Simulation summary

## AgBi₂Te₄ (space group #146)
r²SCAN+rVV10 results
V/N: 31.5 Å3/atom

## Mg₅B₄ (space group #164), compare: mixture
BEEF-vdW against the same mixture relaxed again results
BEEF-vdW decomposition energy ΔEd (compound minus competing-phase mixture): 15 meV/atom

## SrCuFeO3 (space group Cmce)
r²SCAN+U results
V/N: 15.1 Å3/atom

## MnPdBe (space group P4/mmm)
DFT (r2SCAN) results
net spin moment: 0.00 μB/atom

## Hf₃MoAs₆ (space group #26)
r²SCAN+rVV10 results
formation enthalpy: -0.78 eV atom⁻¹

## Sr₃VSb₃ (space group #64)
DFT (r2SCAN) results
remark: the magnetic order is undecided
net spin moment: 0.14 μB/atom

## WOI2 (space group Pm)
r²SCAN+rVV10 results
D_calc: 5.80 g cm⁻³
energy above the convex hull of competing phases: 53 meV/atom
E_coh: 4.41 eV atom⁻¹
N(EF): 0.10 per eV per atom

## Ba₂LaAg₂ (space group #12)
DFT (r2SCAN) results
D_calc: 5.69 g cm⁻³
energy above the convex hull of competing phases: 23 meV/atom
E_coh: 2.94 eV atom⁻¹
N(EF): 0.84 per eV per atom

## TaMnRu₂ (space group #225)
DFT (r2SCAN) results
D_calc: 12.32 g cm⁻³
energy above the convex hull of competing phases: -44 meV/atom
E_coh: 6.32 eV atom⁻¹
N(EF): 0.81 per eV per atom

## BiGeSe3 (space group R-3), no spin
r²SCAN+rVV10 results
D_calc: 6.19 g cm⁻³
E_coh: 3.32 eV atom⁻¹

## Cr5B2As (space group I4/mcm), u: 6.7, j: 0.76, double counting: fixed, bands: r2scan, kelvin: 600
r²SCAN+DMFT at 600 K with U = 6.7 eV, J = 0.76 eV and a fixed double counting results
magnetic-ion PDOS normalized to the total DOS at the poorer DMFT gap edge (0 when the gap is absent or determined by a wide band): 0.00 %

## SrMnN₂ (space group #14)
DFT (r2SCAN) results
net spin moment: 0.00 μB/atom

## Ag₃Mn(NO₃)F₆ (space group #1), start: HSE06
spin-polarised G₀W₀@HSE06 results
energy of the lowest unoccupied d state relative to the CBM (G0W0 on HSE06): 0.00 eV

## ScHf₄CoPd₁₄ (space group #83)
DFT-PBEsol results
V/N: 15.2 Å3/atom

## manganese(II) molybdate (MnMoO₄) (space group #109)
DFT (r2SCAN) results
theoretical band gap: 0.00 eV

## PO2 (space group Pnma)
r²SCAN+rVV10 results
formation enthalpy: -2.01 eV atom⁻¹